Relaxed structures from a DFT study of AlCpI adsorbed on Al/Cu-terminated η2-CuAl(001) (axes b < c < a)

They can include metastable forms and reference structures, such as a clean host or a free molecule. Learned potentials proposed many of the starting structures, and made any amorphous part.

A slab (Al61C5Cu55H5I), relaxed in rev-vdW-DF2 with the first 80 atoms held:
127
Lattice="11.861 0 0 -5.7262 10.3872 0 0 0 30" pbc="T T F"
Al 3.222 1.439 6
Cu 5.719 1.651 6.026
Al -0.295 3.516 6
Cu 2.202 3.728 6.026
Al 8.048 5.594 6
Cu -1.315 5.806 6.026
Al 4.531 7.671 6
Cu 7.028 7.883 6.026
Al 1.013 9.749 6
Cu 3.511 9.961 6.026
Al 8.217 1.863 6.053
Al 4.699 3.94 6.053
Al 1.182 6.018 6.053
Al -2.335 8.095 6.053
Al 6.008 10.173 6.053
Cu 1.074 1.818 7.314
Cu 9.417 3.895 7.314
Cu 5.9 5.973 7.314
Cu 2.382 8.05 7.314
Cu -1.135 10.128 7.314
Cu 10.333 1.429 7.399
Cu 6.815 3.507 7.399
Cu 3.298 5.584 7.399
Cu -0.219 7.662 7.399
Cu -3.737 9.739 7.399
Al 5.745 1.694 8.638
Al 2.228 3.772 8.638
Al -1.29 5.849 8.638
Al 7.054 7.926 8.638
Al 3.536 10.004 8.638
Al 2.954 0.985 8.86
Al -0.563 3.063 8.86
Al 7.78 5.14 8.86
Al 4.263 7.217 8.86
Al 0.745 9.295 8.86
Al 0.163 0.276 9.083
Al 8.507 2.353 9.083
Al 4.989 4.431 9.083
Al 1.472 6.508 9.083
Al -2.046 8.586 9.083
Cu 7.436 0.541 10.321
Cu 3.919 2.618 10.321
Cu 0.401 4.696 10.321
Cu -3.116 6.773 10.321
Cu 5.227 8.851 10.321
Cu 4.834 0.152 10.406
Cu 1.317 2.229 10.406
Cu -2.201 4.307 10.406
Cu 6.143 6.384 10.406
Cu 2.625 8.462 10.406
Al 9.552 0.107 11.668
Cu 0.189 0.319 11.694
Al 2.686 0.531 11.72
Al 6.035 2.185 11.668
Cu 8.532 2.397 11.694
Al -0.832 2.608 11.72
Al 2.517 4.262 11.668
Cu 5.015 4.474 11.694
Al 7.512 4.686 11.72
Al -1 6.34 11.668
Cu 1.497 6.551 11.694
Al 3.995 6.763 11.72
Al -4.518 8.417 11.668
Cu -2.02 8.629 11.694
Al 0.477 8.841 11.72
Cu 7.404 0.486 12.982
Cu 3.886 2.564 12.982
Cu 0.369 4.641 12.982
Cu -3.148 6.718 12.982
Cu 5.195 8.796 12.982
Cu 4.802 0.097 13.067
Cu 1.284 2.175 13.067
Cu -2.233 4.252 13.067
Cu 6.111 6.33 13.067
Cu 2.593 8.407 13.067
Al 0.214 0.362 14.305
Al 8.557 2.44 14.305
Al 5.04 4.517 14.305
Al 1.523 6.595 14.305
Al -1.995 8.672 14.305
Al 2.24 3.832 14.547
Al -1.236 5.929 14.536
Al 7.096 8.004 14.518
Al 3.582 10.075 14.527
Al 5.765 1.695 14.61
Al 2.966 1.012 14.711
Al 0.797 9.305 14.738
Al -0.554 3.122 14.751
Al 7.813 5.2 14.759
Al 4.298 7.266 14.756
Cu -3.797 9.584 16.048
Cu 10.271 1.285 16.077
Cu 4.165 3.049 16.072
Cu 6.736 3.379 16.056
Cu 3.212 5.443 16.07
Cu -0.352 7.555 16.122
Cu 7.712 0.985 16.162
Cu 0.685 5.131 16.209
Cu -2.859 7.215 16.174
Cu 5.493 9.295 16.184
Al 8.948 3.069 17.111
Al 1.874 7.257 17.1
Al 0.625 0.995 17.153
Cu 3.04 1.149 17.157
Al 5.389 5.116 17.161
Cu 0.785 9.498 17.218
Cu -0.431 3.205 17.256
Cu 7.872 5.291 17.267
Al -1.508 5.446 17.291
Cu 4.343 7.374 17.256
Al 6.814 7.523 17.274
Al 3.289 9.621 17.302
Al -1.694 9.306 17.443
Al 5.675 1.461 17.54
Al 2.069 3.422 17.486
Al 3.854 1.57 19.328
H -2.189 7.592 19.429
C -2.349 8.596 19.828
H -4.594 8.704 19.961
I 2.896 3.956 20.196
C -3.624 9.148 20.188
H -0.272 9.275 20.27
C -1.346 9.449 20.314
C 3.742 0.207 20.919
C -3.419 10.339 20.858
H 1.54 0.61 21.261
H 4.22 0.79 21.713

A slab (Al61C5Cu55H5I), relaxed in rev-vdW-DF2 with the first 80 atoms held:
127
Lattice="11.861 0 0 -5.7262 10.3872 0 0 0 30" pbc="T T F"
Al 3.222 1.439 6
Cu 5.719 1.651 6.026
Al -0.295 3.516 6
Cu 2.202 3.728 6.026
Al 8.048 5.594 6
Cu -1.315 5.806 6.026
Al 4.531 7.671 6
Cu 7.028 7.883 6.026
Al 1.013 9.749 6
Cu 3.511 9.961 6.026
Al 8.217 1.863 6.053
Al 4.699 3.94 6.053
Al 1.182 6.018 6.053
Al -2.335 8.095 6.053
Al 6.008 10.173 6.053
Cu 1.074 1.818 7.314
Cu 9.417 3.895 7.314
Cu 5.9 5.973 7.314
Cu 2.382 8.05 7.314
Cu -1.135 10.128 7.314
Cu 10.333 1.429 7.399
Cu 6.815 3.507 7.399
Cu 3.298 5.584 7.399
Cu -0.219 7.662 7.399
Cu -3.737 9.739 7.399
Al 5.745 1.694 8.638
Al 2.228 3.772 8.638
Al -1.29 5.849 8.638
Al 7.054 7.926 8.638
Al 3.536 10.004 8.638
Al 2.954 0.985 8.86
Al -0.563 3.063 8.86
Al 7.78 5.14 8.86
Al 4.263 7.217 8.86
Al 0.745 9.295 8.86
Al 0.163 0.276 9.083
Al 8.507 2.353 9.083
Al 4.989 4.431 9.083
Al 1.472 6.508 9.083
Al -2.046 8.586 9.083
Cu 7.436 0.541 10.321
Cu 3.919 2.618 10.321
Cu 0.401 4.696 10.321
Cu -3.116 6.773 10.321
Cu 5.227 8.851 10.321
Cu 4.834 0.152 10.406
Cu 1.317 2.229 10.406
Cu -2.201 4.307 10.406
Cu 6.143 6.384 10.406
Cu 2.625 8.462 10.406
Al 9.552 0.107 11.668
Cu 0.189 0.319 11.694
Al 2.686 0.531 11.72
Al 6.035 2.185 11.668
Cu 8.532 2.397 11.694
Al -0.832 2.608 11.72
Al 2.517 4.262 11.668
Cu 5.015 4.474 11.694
Al 7.512 4.686 11.72
Al -1 6.34 11.668
Cu 1.497 6.551 11.694
Al 3.995 6.763 11.72
Al -4.518 8.417 11.668
Cu -2.02 8.629 11.694
Al 0.477 8.841 11.72
Cu 7.404 0.486 12.982
Cu 3.886 2.564 12.982
Cu 0.369 4.641 12.982
Cu -3.148 6.718 12.982
Cu 5.195 8.796 12.982
Cu 4.802 0.097 13.067
Cu 1.284 2.175 13.067
Cu -2.233 4.252 13.067
Cu 6.111 6.33 13.067
Cu 2.593 8.407 13.067
Al 0.214 0.362 14.305
Al 8.557 2.44 14.305
Al 5.04 4.517 14.305
Al 1.523 6.595 14.305
Al -1.995 8.672 14.305
Al 5.787 1.764 14.529
Al -1.251 5.92 14.522
Al 7.093 7.994 14.53
Al 3.573 10.069 14.53
Al 2.252 3.809 14.583
Al 3.004 1.009 14.74
Al -0.574 3.114 14.729
Al 7.808 5.186 14.739
Al 4.292 7.267 14.754
Al 0.777 9.347 14.762
Cu 10.251 1.284 16.064
Cu 6.719 3.386 16.059
Cu 0.667 5.112 16.137
Cu 3.254 5.433 16.075
Cu -0.296 7.522 16.073
Cu -3.823 9.603 16.074
Cu 7.688 0.98 16.182
Cu 4.162 3.057 16.15
Cu -2.856 7.217 16.171
Cu 5.49 9.287 16.179
Al 0.606 1.031 17.122
Al 8.916 3.059 17.117
Al 1.903 7.208 17.108
Al -1.62 9.315 17.114
Cu 3.049 1.152 17.24
Cu -0.479 3.219 17.221
Cu 7.881 5.286 17.229
Al 5.514 1.341 17.323
Al -1.508 5.454 17.278
Cu 4.356 7.355 17.26
Al 6.797 7.482 17.269
Cu 0.838 9.451 17.27
Al 3.311 9.607 17.304
Al 5.378 5.041 17.394
Al 2.035 3.455 17.517
Al 2.449 4.501 19.834
H 0.4 6.796 19.87
I 5.345 4.36 20.052
H -0.626 4.372 20.435
C 0.833 6.056 20.541
C 0.284 4.793 20.857
C 2.083 6.186 21.223
H 2.748 7.046 21.19
C 1.184 4.123 21.727
C 2.289 4.99 21.977
H 1.059 3.122 22.133
H 3.147 4.773 22.607

A slab (Al61C5Cu55H5I), relaxed in rev-vdW-DF2 with the first 80 atoms held:
127
Lattice="11.861 0 0 -5.7262 10.3872 0 0 0 30" pbc="T T F"
Al 3.222 1.439 6
Cu 5.719 1.651 6.026
Al -0.295 3.516 6
Cu 2.202 3.728 6.026
Al 8.048 5.594 6
Cu -1.315 5.806 6.026
Al 4.531 7.671 6
Cu 7.028 7.883 6.026
Al 1.013 9.749 6
Cu 3.511 9.961 6.026
Al 8.217 1.863 6.053
Al 4.699 3.94 6.053
Al 1.182 6.018 6.053
Al -2.335 8.095 6.053
Al 6.008 10.173 6.053
Cu 1.074 1.818 7.314
Cu 9.417 3.895 7.314
Cu 5.9 5.973 7.314
Cu 2.382 8.05 7.314
Cu -1.135 10.128 7.314
Cu 10.333 1.429 7.399
Cu 6.815 3.507 7.399
Cu 3.298 5.584 7.399
Cu -0.219 7.662 7.399
Cu -3.737 9.739 7.399
Al 5.745 1.694 8.638
Al 2.228 3.772 8.638
Al -1.29 5.849 8.638
Al 7.054 7.926 8.638
Al 3.536 10.004 8.638
Al 2.954 0.985 8.86
Al -0.563 3.063 8.86
Al 7.78 5.14 8.86
Al 4.263 7.217 8.86
Al 0.745 9.295 8.86
Al 0.163 0.276 9.083
Al 8.507 2.353 9.083
Al 4.989 4.431 9.083
Al 1.472 6.508 9.083
Al -2.046 8.586 9.083
Cu 7.436 0.541 10.321
Cu 3.919 2.618 10.321
Cu 0.401 4.696 10.321
Cu -3.116 6.773 10.321
Cu 5.227 8.851 10.321
Cu 4.834 0.152 10.406
Cu 1.317 2.229 10.406
Cu -2.201 4.307 10.406
Cu 6.143 6.384 10.406
Cu 2.625 8.462 10.406
Al 9.552 0.107 11.668
Cu 0.189 0.319 11.694
Al 2.686 0.531 11.72
Al 6.035 2.185 11.668
Cu 8.532 2.397 11.694
Al -0.832 2.608 11.72
Al 2.517 4.262 11.668
Cu 5.015 4.474 11.694
Al 7.512 4.686 11.72
Al -1 6.34 11.668
Cu 1.497 6.551 11.694
Al 3.995 6.763 11.72
Al -4.518 8.417 11.668
Cu -2.02 8.629 11.694
Al 0.477 8.841 11.72
Cu 7.404 0.486 12.982
Cu 3.886 2.564 12.982
Cu 0.369 4.641 12.982
Cu -3.148 6.718 12.982
Cu 5.195 8.796 12.982
Cu 4.802 0.097 13.067
Cu 1.284 2.175 13.067
Cu -2.233 4.252 13.067
Cu 6.111 6.33 13.067
Cu 2.593 8.407 13.067
Al 0.214 0.362 14.305
Al 8.557 2.44 14.305
Al 5.04 4.517 14.305
Al 1.523 6.595 14.305
Al -1.995 8.672 14.305
Al 5.765 1.766 14.537
Al 2.264 3.841 14.53
Al -1.253 5.915 14.533
Al 7.104 7.994 14.531
Al 3.6 10.077 14.514
Al 2.963 1.042 14.74
Al -0.536 3.117 14.767
Al 7.814 5.199 14.758
Al 4.298 7.275 14.763
Al 0.797 9.336 14.776
Cu 6.74 3.374 16.048
Cu -0.298 7.529 16.043
Cu 7.666 0.979 16.141
Cu 10.246 1.291 16.088
Cu 3.227 5.443 16.065
Cu -3.808 9.601 16.072
Cu 4.194 3.055 16.169
Cu 0.666 5.136 16.194
Cu -2.84 7.229 16.215
Cu 5.496 9.292 16.18
Al 0.609 1.006 17.108
Al 5.413 5.14 17.142
Al 1.909 7.237 17.088
Al -1.586 9.355 17.12
Cu 3.076 1.151 17.237
Al 8.914 3.054 17.155
Cu -0.466 3.218 17.275
Al 2.022 3.387 17.311
Cu 7.876 5.296 17.262
Al -1.517 5.457 17.308
Cu 4.353 7.383 17.273
Al 6.824 7.534 17.305
Cu 0.847 9.462 17.311
Al 3.32 9.639 17.308
Al 5.569 1.427 17.507
Al 0.686 9.289 19.616
H 0.881 6.2 19.983
I 6.127 2.074 20.055
H -1.491 7.364 20.502
C 0.732 7.109 20.564
C -0.518 7.724 20.831
H 2.824 7.732 21.06
C 1.754 7.918 21.126
C -0.277 8.918 21.572
C 1.137 9.039 21.756
H -1.027 9.621 21.924
H 1.646 9.846 22.276

A slab (Al61C5Cu55H5I), relaxed in rev-vdW-DF2 with the first 80 atoms held:
127
Lattice="11.861 0 0 -5.7262 10.3872 0 0 0 30" pbc="T T F"
Al 3.222 1.439 6
Cu 5.719 1.651 6.026
Al -0.295 3.516 6
Cu 2.202 3.728 6.026
Al 8.048 5.594 6
Cu -1.315 5.806 6.026
Al 4.531 7.671 6
Cu 7.028 7.883 6.026
Al 1.013 9.749 6
Cu 3.511 9.961 6.026
Al 8.217 1.863 6.053
Al 4.699 3.94 6.053
Al 1.182 6.018 6.053
Al -2.335 8.095 6.053
Al 6.008 10.173 6.053
Cu 1.074 1.818 7.314
Cu 9.417 3.895 7.314
Cu 5.9 5.973 7.314
Cu 2.382 8.05 7.314
Cu -1.135 10.128 7.314
Cu 10.333 1.429 7.399
Cu 6.815 3.507 7.399
Cu 3.298 5.584 7.399
Cu -0.219 7.662 7.399
Cu -3.737 9.739 7.399
Al 5.745 1.694 8.638
Al 2.228 3.772 8.638
Al -1.29 5.849 8.638
Al 7.054 7.926 8.638
Al 3.536 10.004 8.638
Al 2.954 0.985 8.86
Al -0.563 3.063 8.86
Al 7.78 5.14 8.86
Al 4.263 7.217 8.86
Al 0.745 9.295 8.86
Al 0.163 0.276 9.083
Al 8.507 2.353 9.083
Al 4.989 4.431 9.083
Al 1.472 6.508 9.083
Al -2.046 8.586 9.083
Cu 7.436 0.541 10.321
Cu 3.919 2.618 10.321
Cu 0.401 4.696 10.321
Cu -3.116 6.773 10.321
Cu 5.227 8.851 10.321
Cu 4.834 0.152 10.406
Cu 1.317 2.229 10.406
Cu -2.201 4.307 10.406
Cu 6.143 6.384 10.406
Cu 2.625 8.462 10.406
Al 9.552 0.107 11.668
Cu 0.189 0.319 11.694
Al 2.686 0.531 11.72
Al 6.035 2.185 11.668
Cu 8.532 2.397 11.694
Al -0.832 2.608 11.72
Al 2.517 4.262 11.668
Cu 5.015 4.474 11.694
Al 7.512 4.686 11.72
Al -1 6.34 11.668
Cu 1.497 6.551 11.694
Al 3.995 6.763 11.72
Al -4.518 8.417 11.668
Cu -2.02 8.629 11.694
Al 0.477 8.841 11.72
Cu 7.404 0.486 12.982
Cu 3.886 2.564 12.982
Cu 0.369 4.641 12.982
Cu -3.148 6.718 12.982
Cu 5.195 8.796 12.982
Cu 4.802 0.097 13.067
Cu 1.284 2.175 13.067
Cu -2.233 4.252 13.067
Cu 6.111 6.33 13.067
Cu 2.593 8.407 13.067
Al 0.214 0.362 14.305
Al 8.557 2.44 14.305
Al 5.04 4.517 14.305
Al 1.523 6.595 14.305
Al -1.995 8.672 14.305
Al 5.774 1.753 14.549
Al 2.267 3.839 14.528
Al -1.253 5.915 14.532
Al 7.092 7.992 14.529
Al 3.575 10.069 14.534
Al 2.952 1.036 14.73
Al -0.536 3.113 14.739
Al 0.792 9.329 14.747
Al 7.809 5.185 14.753
Al 4.297 7.266 14.759
Cu 10.232 1.317 16.047
Cu 7.662 0.974 16.137
Cu 6.761 3.35 16.076
Cu 3.219 5.447 16.069
Cu -0.307 7.527 16.071
Cu -3.818 9.593 16.065
Cu 4.187 3.041 16.154
Cu 0.66 5.138 16.169
Cu -2.853 7.209 16.184
Cu 5.477 9.294 16.186
Al 0.574 0.995 17.091
Al 5.41 5.12 17.129
Al 1.895 7.24 17.111
Al -1.605 9.339 17.121
Cu 3.036 1.145 17.219
Cu -0.466 3.212 17.229
Al 2.013 3.391 17.301
Cu 7.867 5.277 17.253
Al -1.552 5.398 17.271
Cu 4.351 7.376 17.267
Al 6.823 7.525 17.297
Cu 0.835 9.466 17.251
Al 3.301 9.657 17.322
Al 8.871 2.944 17.434
Al 5.538 1.38 17.483
Al 8.577 2.011 19.816
I 5.639 2.063 20.112
H 4.856 10.108 20.181
H -0.168 2.176 20.252
C 10.2 0.584 20.724
C 10.794 1.866 20.782
C 8.985 0.619 21.476
C 9.955 2.709 21.554
H 2.575 10.176 21.634
H -1.74 3.765 21.756
C 8.842 1.94 22.004
H 8.023 2.295 22.623

A slab (Al61C5Cu55H5I), relaxed in rev-vdW-DF2 with the first 80 atoms held:
127
Lattice="11.861 0 0 -5.7262 10.3872 0 0 0 30" pbc="T T F"
Al 3.222 1.439 6
Cu 5.719 1.651 6.026
Al -0.295 3.516 6
Cu 2.202 3.728 6.026
Al 8.048 5.594 6
Cu -1.315 5.806 6.026
Al 4.531 7.671 6
Cu 7.028 7.883 6.026
Al 1.013 9.749 6
Cu 3.511 9.961 6.026
Al 8.217 1.863 6.053
Al 4.699 3.94 6.053
Al 1.182 6.018 6.053
Al -2.335 8.095 6.053
Al 6.008 10.173 6.053
Cu 1.074 1.818 7.314
Cu 9.417 3.895 7.314
Cu 5.9 5.973 7.314
Cu 2.382 8.05 7.314
Cu -1.135 10.128 7.314
Cu 10.333 1.429 7.399
Cu 6.815 3.507 7.399
Cu 3.298 5.584 7.399
Cu -0.219 7.662 7.399
Cu -3.737 9.739 7.399
Al 5.745 1.694 8.638
Al 2.228 3.772 8.638
Al -1.29 5.849 8.638
Al 7.054 7.926 8.638
Al 3.536 10.004 8.638
Al 2.954 0.985 8.86
Al -0.563 3.063 8.86
Al 7.78 5.14 8.86
Al 4.263 7.217 8.86
Al 0.745 9.295 8.86
Al 0.163 0.276 9.083
Al 8.507 2.353 9.083
Al 4.989 4.431 9.083
Al 1.472 6.508 9.083
Al -2.046 8.586 9.083
Cu 7.436 0.541 10.321
Cu 3.919 2.618 10.321
Cu 0.401 4.696 10.321
Cu -3.116 6.773 10.321
Cu 5.227 8.851 10.321
Cu 4.834 0.152 10.406
Cu 1.317 2.229 10.406
Cu -2.201 4.307 10.406
Cu 6.143 6.384 10.406
Cu 2.625 8.462 10.406
Al 9.552 0.107 11.668
Cu 0.189 0.319 11.694
Al 2.686 0.531 11.72
Al 6.035 2.185 11.668
Cu 8.532 2.397 11.694
Al -0.832 2.608 11.72
Al 2.517 4.262 11.668
Cu 5.015 4.474 11.694
Al 7.512 4.686 11.72
Al -1 6.34 11.668
Cu 1.497 6.551 11.694
Al 3.995 6.763 11.72
Al -4.518 8.417 11.668
Cu -2.02 8.629 11.694
Al 0.477 8.841 11.72
Cu 7.404 0.486 12.982
Cu 3.886 2.564 12.982
Cu 0.369 4.641 12.982
Cu -3.148 6.718 12.982
Cu 5.195 8.796 12.982
Cu 4.802 0.097 13.067
Cu 1.284 2.175 13.067
Cu -2.233 4.252 13.067
Cu 6.111 6.33 13.067
Cu 2.593 8.407 13.067
Al 0.214 0.362 14.305
Al 8.557 2.44 14.305
Al 5.04 4.517 14.305
Al 1.523 6.595 14.305
Al -1.995 8.672 14.305
Al 5.785 1.76 14.524
Al 2.261 3.847 14.529
Al -1.246 5.913 14.528
Al 7.117 7.994 14.507
Al 3.572 10.101 14.49
Al 7.805 5.191 14.749
Al 2.977 1.029 14.756
Al -0.531 3.115 14.768
Al 4.293 7.274 14.788
Al 0.789 9.346 14.763
Cu 10.245 1.283 16.082
Cu 4.16 3.031 16.12
Cu 6.707 3.379 16.066
Cu 3.25 5.431 16.068
Cu -0.298 7.519 16.071
Cu 5.475 9.268 16.125
Cu -3.83 9.588 16.09
Cu 7.677 0.987 16.17
Cu 0.667 5.13 16.199
Cu -2.857 7.206 16.177
Al 0.582 0.987 17.128
Al 8.909 3.066 17.119
Al -1.616 9.31 17.115
Cu 7.848 5.282 17.245
Al 1.889 7.196 17.157
Al 6.783 7.461 17.243
Al 3.29 9.609 17.239
Cu 3.04 1.137 17.264
Al 5.514 1.328 17.326
Cu -0.475 3.212 17.274
Al 2.016 3.392 17.328
Al -1.536 5.448 17.296
Cu 4.335 7.352 17.325
Cu 0.84 9.446 17.271
Al 5.341 4.996 17.423
Al 4.527 7.403 19.647
I 4.93 4.346 20.025
H 9.787 0.105 20.09
H 6.552 9.541 20.467
C 4.322 9.589 20.639
C 5.632 9.088 20.833
C 3.406 8.678 21.227
H 2.322 8.765 21.216
C 5.54 7.864 21.558
C 4.153 7.611 21.808
H 6.369 7.231 21.864
H 3.747 6.752 22.335
